Calculated properties

Q: What does r2SCAN+rVV10 give for 3R-MoS2 (R3m)?
A: The root-mean-square displacement of Mo along one axis at 298 K is 0.065 Å and the root-mean-square displacement of S along one axis at 298 K is 0.076 Å.

Q: What does r2SCAN+SOC give for mobile electrons in WAl2O6 (P4_2/mnm)?
A: The Seebeck coefficient S at T = 900 K and doping concentration 1e+18 cm⁻³ is -666 μV K⁻¹, the Seebeck coefficient S at T = 900 K and doping concentration 1e+19 cm⁻³ is -468 μV K⁻¹, the Seebeck coefficient S at T = 900 K and doping concentration 1e+20 cm⁻³ is -274 μV K⁻¹ and the Seebeck coefficient S at T = 900 K and doping concentration 1e+21 cm⁻³ is -107 μV K⁻¹.

Task: estimate the r²SCAN result for Cu2CaGeS4 (I-42m).
Answer: hole polaron coupling constant (Froehlich alpha) 0.943, E_bind of the hole polaron 33 meV, polaron-renormalised hole mass 1.1 m0 and average LO phonon energy 34 meV

Task: estimate the HSE06+SOC result for CaZnAs (C2/m).
Answer: electrical conductivity per relaxation time σ/τ of the undoped material at 600 K 0.0034 ×10¹⁸ per Ω m s and electrical conductivity per relaxation time σ/τ of the undoped material at 900 K 0.075 ×10¹⁸ per Ω m s

Q: What does r²SCAN give for Nb8SrO14 (Pbam)?
A: The upper limit of the phonon spectrum is 760 cm⁻¹, the highest longitudinal-optic mode frequency at the Brillouin zone centre is 760 cm⁻¹, the average phonon frequency is 350 cm⁻¹, the TD derived from the average phonon frequency is 671 K, the widest phononic band gap is 22 cm⁻¹ and the ZPE is 65.0 meV per atom.

Q: What does r²SCAN give for InSiO3 (P-31m)?
A: The electronic part of the relative permittivity (εel) is 3.58, the lattice contribution to the permittivity ε_latt is 4.56, the refractive index n is 1.89, the n_max − n_min is 0.195, the optical reflectivity at photon energies below Eg is 0.095 and the optical polarizability is 7.35 Å³ per formula unit.

Q: What does r2SCAN+SOC give for mobile electrons in Mg4P6N12Te (I-43m)?
A: The Seebeck coefficient S at T = 300 K and doping concentration 1e+18 cm⁻³ is -407 μV K⁻¹, the Seebeck coefficient S at T = 300 K and doping concentration 1e+19 cm⁻³ is -225 μV K⁻¹, the Seebeck coefficient S at T = 300 K and doping concentration 1e+20 cm⁻³ is -114 μV K⁻¹ and the Seebeck coefficient S at T = 300 K and doping concentration 1e+21 cm⁻³ is -41 μV K⁻¹.

Q: What does r²SCAN give for IrTe2 (C2/m)?
A: The resistivity temperature coefficient α at 300 K is 0.35 % per K, the specific electrical resistance at 77 K is 5.3 μΩ-cm, the ρ_wire (8 nm, 300 K, best of three axes) is 62 μΩ-cm, the 300 K current-weighted mean free path of conduction electrons is 20 nm, the Drude momentum relaxation time at 300 K is 37 fs and the electron thermal conductivity ke at 300 K (WF law) is 24 W m⁻¹ K⁻¹.